DFT results

| formula | symmetry | system | theory | remark | result |
|---|---|---|---|---|---|
| RuF on N-precovered Ru(0001) (5.9 N/nm²) | - | periodic surface cell of 1.02 square nanometres | RPBE//rev-vdW-DF2 | the same calculation in rev-vdW-DF2 missed its lab check on clean surfaces | energy of formation from Ru(s), HF(g) and H2(g) 0.86 eV; adsorption energy difference from the bare surface (positive if weaker) 0.59 eV |
| rutile TiO2 with 1 C for Ti in 8 formula units | - | stress-free, space group Cm, the ideal rutile cell's axes a ≤ b | PBEsol on r2SCAN+rVV10 geometries | not checked against measurements | mean Born dynamical charge of oxygen in the a direction -2.56 e; mean Born charge of oxygen in the b direction -2.54 e; mean O Born charge Z* parallel to the c axis -3.34 e |
| a-SiO2 with an OH site density of 4.1 sites/nm² | - | reaction O-H* + HfCp(NMe2)3 → O-Hf(C5H5)(NMe2)2* + HNMe2 (HfCp(NMe2)3 = (cyclopentadienyl)tris(dimethylamido)hafnium) at a full inhibitor layer of HCOOH (bound by HCOOH + OH* → CHO2* + H2O; 4.1 per nm²), less one molecule per cell,, 10 Pa gas pressure, 1.45 nm² cell | transition-state theory on ωB97M-V//r2SCAN+rVV10 | not checked against measurements; from a constrained structure, not a true saddle; one patch of a glass that a learned potential made; other bonds change too; the slab has a lower form; with estimated vibrations | decadic logarithm of the reverse reaction rate constant, k in s⁻¹, at 250 °C 10.2; lg of the reactive collision probability at the surface at 250 °C 0.0 |
| amorphous form of InGaZnO4 | - | O atom (bonded to 1 In, 1 Ga and 2 Zn; 3.04 Å from the defect) at interstitial H (charge -1; as a hydroxyl; nearest metals Ga at 2.3 Å, Ga at 2.5 Å, Zn at 2.8 Å, In at 2.9 Å and In at 3.0 Å) | HSE06 on r2SCAN geometries | such values missed their lab check; a learned potential made the glass; it may ionize in a larger cell; metals trap two of the electrons, and in HSE06 such forms are almost never as stable as charge +1; includes a lasting rearrangement of the glass | ¹⁷O quadrupole coupling C_Q (eQV_zz/h) 4.10 MHz |
| Ni1 Si2 | Fm-3m | free-standing 0.76 nm thick (110) film, number of atomic layers: 4, T: 300 K, transport axis: [001] | r2SCAN | not checked against measurements | ballistic conductance per unit width at E − E_F = -0.2 eV 3.06 G₀/nm; ballistic conductance per unit width at E − E_F = -0.1 eV 4.09 G₀/nm; ballistic conductance per unit width at E − E_F = +0.1 eV 6.35 G₀/nm; ballistic conductance per unit width at E − E_F = +0.2 eV 6.85 G₀/nm |
| TiN | Fm-3m | free-standing 2.96 nm thick (100) film, 14 atomic layers, 300 K, current along [001] | r2SCAN | not checked against measurements | width-normalized ballistic conductance 42.0 G₀/nm; area-normalized ballistic conductance 1.10 ×10¹⁵ S/m²; ratio of ballistic conductance per cross-sectional area to that of the bulk 0.975; conductivity ratio σ/σ_bulk assuming equal, constant relaxation times 0.924 |
| Si at the coincidence interface of Rh(111) with bcc Ta(110) | - | most stable site, one solute atom per 0.75 nm², matched at 6:5 surface cells, rotated by 19.5°, Ta strained by -0.4% and -2.4% | r2SCAN | an idealized interface, with no sites tried inside the Ta | shortest Si-Rh distance from the solute 2.56 Å; Bader charge on the Si solute atom 0.65 e; site volume of the Si solute from Voronoi tessellation 13.4 Å^3 |
| reaction Co(acac)* → Co(CH3C(O)CHC(CH2)O)* + H* on Co(0001) | - | acac: acetylacetonate | r2SCAN+rVV10//rev-vdW-DF2 | this method puts whole depositions too far uphill | reaction energy at infinite separation of the adsorbed species -0.47 eV |